Simulation summary

Task: estimate the hybrid DFT (HSE06) result for Si dangling bond back-bonded to two Si and one O near the Al2O3/Si(001) interface (0.6 Å into the Si from interface 1, the upper (001) face of Si against Al2O3, total charge +1, reaction: Si-H → bare Si + H in a nearby bond) (remark: one path at one site in one model; this method missed its lab check).
Answer: ΔETS vs. neutral passivated site and a hole at the Si valence band maximum 2.21 eV and E_final (ref. neutral passivated site + h⁺ at the Si VBM) 1.48 eV

Task: estimate the r²SCAN on HSE06 geometries result for nickel substituting for silicon in 3C-silicon carbide (3C polytype, charge +1, spin 1/2, about C3v symmetry, nucleus: C with 4 Si at 1.89 Å, 4.78 Å from the atom with the most spin, mean of 3 alike).
Answer: net spin within the atom's Voronoi cell 0.011 electrons

Q: What does optB88-vdW//rev-vdW-DF2 give for SiHCl3* → SiCl3* + H* on the Si-terminated MnP-type RhSi(011) surface (b < a < c setting) with 12.6 Si nm⁻² preadsorbed (1.58 nm² cell) (remark: the same calculation in rev-vdW-DF2 missed its lab check on clean surfaces' barriers; the search may have missed a lower arrangement of the layer)?
A: The transition-state energy relative to the adsorbed reactant is 0.39 eV and the apparent activation energy relative to the gas-phase reactant is -0.15 eV.

Task: estimate the DD-r²SCAN result for a zinc substitutional neighboring a germanium substitutional in silicon (net spin 2 μB at charge 0 and 1 μB at charge -1) (remark: the spin is unsure).
Answer: acceptor ionization energy (−1/0) 0.30 eV and transition level ε(−1/0) measured down from the CBM 0.85 eV

Task: estimate the BEEF-vdW on rev-vdW-DF2 geometries result for an ordered monolayer of the amine C4H11N (R-NH2 → RNH2*, R = butyl) on bare Rh(111) (5.36 molecules per nm², 1 per cell) (remark: this kind of calculation missed its lab check; such changes were mostly too negative).
Answer: Φ_coated − Φ_uncoated -3.28 eV

Q: What does LAK on r²SCAN+rVV10 geometries give for Si-substituted γ-InSe (R3m, 3.12% Si on the In site, 5.3×10²⁰ cm⁻³) (bulk layered crystal, periodic array of neutral dopants, site beside 3 Se and 1 In (in its layer's upper half, along z), at the undoped r2SCAN+rVV10 lattice, site symmetry 3m, no spin-orbit coupling) (remark: not checked against measurements; another form is close in energy, and other methods may prefer it)?
A: The v_doped/v_undoped (band velocity at the Fermi surface, supercell folding corrected) is 0.96, the Fermi-surface spectral weight of the unfolded band is 92 %, the relative Si weight in the band's Fermi-surface states is 3.1 % and the replaced-atom character of the undoped band at the Fermi surface is 1.4 %.

Task: estimate the LAK with a full core hole on r²SCAN geometries result for an O atom (neighbours Ga at 1.89 Å (which has 4 O), Ga at 1.94 Å (5 O), Zn at 1.99 Å (3 O), Zn at 2.18 Å (4 O); 2.5 Å from the defect) at an O vacancy (charge 0; the missing O was bonded to 1 Ga and 3 Zn; nearest metals Zn at 1.5 Å, Ga at 1.7 Å, Zn at 1.8 Å, Zn at 2.5 Å and Ga at 3.3 Å) in a-Ga-Zn-O (cation ratio Ga:Zn = 1:1) (1 eV broadening, energy scale calibrated to ZnO's measured peak) (remark: such values missed their lab check; a learned potential made the glass).
Answer: onset energy of the oxygen K-edge NEXAFS spectrum at the 0.25 Mb level 532.73 eV, E_centroid (O K-edge XAS, 528–548 eV) 538.99 eV, energy position of peak 1 of 3 in the O K-edge X-ray absorption near-edge structure 534.4 eV, O K-edge photoabsorption peak location (no. 2 of 3) 538.5 eV and hν at O K-edge XAS peak 3 of 3 544.4 eV

Q: What does rev-vdW-DF2 give for subsurface interstitial F under the Si/Ti-terminated Ti5Si3(0001) surface (the most weakly bound atom of an adsorbed layer of 4.2 F atoms/nm² (2 per cell), with the others left on the surface, most stable site up to 2.15 Å deep) (remark: run without spin, though it may be magnetic)?
A: The vertical position of F above the clean surface's outermost atoms is -1.43 angstrom, the F–Ti NN distance is 2.25 angstrom, the interatomic distance between F and the closest other F is 2.45 angstrom, the nearest-neighbor F–F distance between this atom and the rest of the layer is 2.45 angstrom and the Bader charge on F is -0.86 e.